First-principles data

With GGA-PBEsol, we obtain for ordered Sn₀.₀₆₂₅Si₀.₄₃₇₅Ge₀.₅ (space group P4̄m2) (pressurized to 2 GPa) a change in volume of -2.416 %.
Calculations on W6ZnSiSe6 (space group P-6) (at 3 GPa) with GGA-PBE yield a change in volume of -6.247 %.